{"compound": "loss of NiPr₂ from TeH(NiPr₂) to give TeH in the gas phase", "method": "CCSD(T)//ωB97X-D3(BJ)", "remark": "not checked against measurements", "0 K bond dissociation energy [eV]": 1.63}
{"compound": "the gas-phase dissociation MnCp(CO)2(PH3) → Mn(CO)2(PH3) + Cp", "method": "PBE0-D3(BJ)//ωB97X-D3(BJ)", "remark": "not checked against measurements; the double hybrid and the other functionals disagree", "0 K bond dissociation energy [eV]": 4.27}
{"compound": "gas-phase dissociation VCl3(NHtBu) → VCl3 + NHtBu", "method": "ωB97M-V//ωB97X-D3(BJ)", "remark": "not checked against measurements", "0 K bond dissociation energy [eV]": 2.76}
{"compound": "isolated THF adduct MoCl₅(thf) with one Cl atom split off to give MoCl₄(thf)", "system": "thf: tetrahydrofuran", "method": "r²SCAN-D4//ωB97X-D3(BJ)", "remark": "not checked against measurements", "0 K bond dissociation energy [eV]": 2.10}
{"compound": "the gas-phase dissociation PtCl2(PMe3) → PtCl2 + PMe3", "method": "PBE0-D3(BJ)//ωB97X-D3(BJ)", "remark": "not checked against measurements", "0 K bond dissociation energy [eV]": 3.08}
{"compound": "the gas-phase dissociation MnCp(CO)(PF3) → MnCp(PF3) + CO", "method": "r²SCAN-D4//ωB97X-D3(BJ)", "remark": "not checked against measurements; a ground state's spin is unsure", "0 K bond dissociation energy [eV]": 1.79}
{"compound": "gas-phase dissociation YCl3(NMe3) → YCl2(NMe3) + Cl", "method": "ωB97M-V//ωB97X-D3(BJ)", "remark": "not checked against measurements", "0 K bond dissociation energy [eV]": 5.83}
{"compound": "the gas-phase dissociation TeCl(NEt2) → Te(NEt2) + Cl", "method": "B2GP-PLYP-D3(BJ)//ωB97X-D3(BJ)", "remark": "not checked against measurements", "0 K bond dissociation energy [eV]": 2.66}
{"compound": "loss of tert-butyl from gas-phase Sc(tBu)Cl₂ to give ScCl₂", "method": "r²SCAN-D4//ωB97X-D3(BJ)", "remark": "not checked against measurements", "0 K bond dissociation energy [eV]": 2.53}
{"compound": "gas-phase dissociation Cu(OH)(iPr-amd) → Cu(OH) + iPr-amd", "system": "iPr-amd: N,N'-diisopropylacetamidinato", "method": "ωB97M-V//ωB97X-D3(BJ)", "remark": "not checked against measurements", "0 K bond dissociation energy [eV]": 2.76}
{"compound": "gas-phase dissociation MgCp(NCO) → MgCp + NCO", "method": "CCSD(T)//ωB97X-D3(BJ)", "remark": "not checked against measurements", "0 K bond dissociation energy [eV]": 4.93}
{"compound": "gas-phase dissociation SbMe2Ph → SbMe2 + Ph", "method": "PBE0-D3(BJ)//ωB97X-D3(BJ)", "remark": "not checked against measurements", "0 K bond dissociation energy [eV]": 2.88}